* ZnBe(CN2)2 [I-42d]: r2SCANh volume per atom 11 Å³ per atom
* NH4CuSO3 [R-3, rhombohedral]: r2SCAN+U volume per atom 10 Å³ per atom
* Be5GeAs2Se4 [P-4m2, tetragonal]: DD-RSH-CAM with spin-orbit coupling calculated Eg 2.6 eV
* AlScZn2O5 [P6_3/mmc, hexagonal]: DFT (r2SCAN) ΔEf -2.7 eV/atom
* Cs14Rb4O7 [P-3]: DFT (r2SCAN) volume per atom 51 Å³ per atom
* AlZnCs2As2Br [I-4m2, tetragonal]: DFT (r2SCAN) net spin moment 0.0 Bohr magnetons per atom
* GaNi8Co7 [P4/mmm, tetragonal]: DFT (r2SCAN) net spin moment 1.1 Bohr magnetons per atom
* Pd8SiS [P-4, tetragonal]: DFT (r2SCAN) ΔEf -0.3 eV/atom
* K4MgS3 [C2/m]: hybrid DFT (HSE06) ΔEf -1.2 eV/atom
* BeAg2GeTe4 [I-42m, tetragonal]: hybrid DFT (HSE06) volume per atom 29 Å³ per atom
* MgSb2Te4 [R-3m]: perturbation theory (r2SCAN) optical dielectric constant (AMSET input) 20.0
* chalcopyrite BeGeP2, temperature: 450: DFT (r2SCAN) lattice contribution to the c-axis thermal conductivity at 450 K from Boltzmann transport theory at the r2SCAN level 43.85 W m⁻¹ K⁻¹
* Fe16Mn4Zr3Y [P-43m, cubic]: DFT (r2SCAN) volume per atom 14 Å³ per atom
* ordered ScZr0.8Ti0.2CoNiAs2 [R3m, rhombohedral]: DFT (r2SCAN) ΔEf -1.0 eV/atom
* Ni5Mn5Li3Ge5 [C2, monoclinic]: DFT (r2SCAN) site magnetic moment (max.) 3.67 μB, volume magnetization μ0M 0.93 T, modulus of the electron spin polarization P(EF) 34 %, lowest energy among non-FM spin configurations, referenced to FM 125 meV per magnetic atom
* TaTi2HfN4 [C2/m, monoclinic]: DFT (r2SCAN) shear modulus μ 192 GPa, Young's modulus E 474 GPa